Simulation summary

Task: estimate the HSE06 ΔSCF on r2SCAN+rVV10 geometries result for a surface O atom (bonded to H and Al, and to Si of the adsorbate; donating an H bond to Cl; 0.2 Å above the adsorbate-free surface's top heavy atom) beside reacted SiH2Cl2 (split into ClH2Si (on O) and Cl (on Al)) on α-Al$_2$O$_3$ with a hydroxylated (1$\bar{1}$02) facet carrying terminal OH at 4.1 nm⁻² and bridged OH at 4.1 nm⁻² (coverage = 0.82/nm2) (remark: its lab check passed, but had no case like this; other products may be lower).
Answer: core-level O 1s binding energy (from the vacuum level of the adsorbate-free surface, calibrated to one measured line) 538.52 eV and core-level O 1s binding-energy shift (relative to the substrate's own line) 2.76 eV

Q: What does r2SCAN ΔSCF on r2SCAN+rVV10 geometries give for an O atom (bonded to O and Si of the surface) of reacted atomic O (turned into HO2 (with OH from the slab, on Si)) on α-quartz SiO2(10-10) with 7.6 vicinal silanols per nm² (coverage 0.76 per nm²) (remark: its lab check passed, but had no case like this; other products may be lower; less sure, as electrons probably drifted into a level that the hole pulls down)?
A: The core-level O 1s binding energy (from the vacuum level of the adsorbate-free surface, calibrated to one measured line) is 539.37 eV, the core-level O 1s binding-energy shift (relative to the substrate's own line) is 1.25 eV and the final-state (screening) part of the O 1s shift (relative to the substrate's own line) is 0.11 eV.

Task: estimate the HSE06 ΔSCF on r2SCAN+rVV10 geometries result for a surface O atom (bonded to H and Zn, and to O of the adsorbate; donating an H bond to O; 0.5 Å above the adsorbate-free surface's top heavy atom) beside adsorbed atomic O on hydroxylated wurtzite ZnO(0001), with 5.6 bridging OH per nm² (coverage 0.92 per nm²) (remark: the slab has an unscreened polarization field; the slab's own field lowers the top's lines by roughly 0.2 eV against the substrate's; a bond of the surface opens; less sure, as electrons probably drifted into a level that the hole pulls down).
Answer: core-level O 1s binding energy (from the vacuum level of the adsorbate-free surface, calibrated to one measured line) 535.76 eV and core-level O 1s binding-energy shift (relative to the substrate's own line) 2.65 eV

Task: estimate the PBEsol ΔSCF on r2SCAN+rVV10 geometries result for a surface O atom (bonded to H and In, and to In of the adsorbate; 0.8 Å above the adsorbate-free surface's top heavy atom) beside the adsorbed product of the step O-InMe2* + H2O → O-InMe(OH)* + CH4 (earlier: InMe3 binds at O-H and loses Me as CH4) on hydroxylated bixbyite In2O3(111), with 3.4 bridging OH per nm² (coverage 0.56 per nm²) (remark: its lab check passed, but had no case like this; the product may have lower forms).
Answer: core-level O 1s binding energy (from the vacuum level of the adsorbate-free surface, calibrated to one measured line) 535.84 eV and core-level O 1s binding-energy shift (relative to the substrate's own line) 1.79 eV

Task: estimate the PBEsol ΔSCF on r2SCAN geometries result for an O atom (bonded to 2 Hf at 2.10 to 2.29 Å and 3 Ti at 2.14 to 2.40 Å; 3.3 Å from the defect's centre; 1.5 Å outside the electrode's outer plane that the polarization points towards) at F on O's site (3.8 Å into the orthorhombic Hf0.5Zr0.5O2 from the electrode's outer plane that the polarization points towards) in a stack of o-phase Hf$_{0.5}$Zr$_{0.5}$O$_2$ MIM stack (TiN(111) electrodes, O excess of 5.6 atoms nm⁻²) (remark: atoms' shifts narrowly missed their lab check; one small model of the interface; the oxide has a head-to-head domain wall; the oxide's binding energies are probably too high).
Answer: core-level O 1s binding energy (from the Fermi level, calibrated to one measured line) 531.98 eV

Task: estimate the PBEsol ΔSCF on r2SCAN+rVV10 geometries result for a surface O atom (bonded to H and 3 La; 0.5 Å above the adsorbate-free surface's top heavy atom) beside reacted H2S (split into SH (on La) and H (on O)) on bare hexagonal La$_2$O$_3$(0001) surface (coverage = 0.83/nm2) (remark: its lab check passed, but had no case like this; other products may be lower; a little less sure, as it converged slowly).
Answer: core-level O 1s binding energy (from the vacuum level of the adsorbate-free surface, calibrated to one measured line) 536.07 eV

Task: estimate the r2SCAN ΔSCF on r2SCAN+rVV10 geometries result for a surface O atom (bonded to 3 Hf, and to S of the adsorbate; 0.7 Å below the adsorbate-free surface's top heavy atom) beside intact adsorbed SOCl2 on HfO$_2$($\bar{1}$11) (monoclinic, hydroxylated, 2.3 terminal OH nm⁻² + 2.3 bridging OH nm⁻²) (coverage = 0.76/nm2) (remark: its lab check passed, but had no case like this; partly dissociated, with a bond stretched by over 18%; at best metastable, as a reacted form is lower).
Answer: core-level O 1s binding energy (from the vacuum level of the adsorbate-free surface, calibrated to one measured line) 537.10 eV, core-level O 1s binding-energy shift (relative to the substrate's own line) 1.90 eV, initial-state part of the O 1s shift (relative to the substrate's own line) 1.62 eV and final-state (screening) part of the O 1s shift (relative to the substrate's own line) 0.28 eV

Task: estimate the r2SCAN ΔSCF on r2SCAN+rVV10 geometries result for a surface O atom (bonded to 2 Ti, and to Ti of the adsorbate; level with the adsorbate-free surface's top heavy atom; one of 2 alike) beside intact adsorbed TiCl4 on clean anatase TiO$_2$(101) (coverage = 0.86/nm2) (remark: its lab check passed, but had no case like this).
Answer: core-level O 1s binding energy (from the vacuum level of the adsorbate-free surface, calibrated to one measured line) 535.75 eV, core-level O 1s binding-energy shift (relative to the substrate's own line) 0.17 eV, initial-state part of the O 1s shift (relative to the substrate's own line) 0.12 eV and final-state (screening) part of the O 1s shift (relative to the substrate's own line) 0.05 eV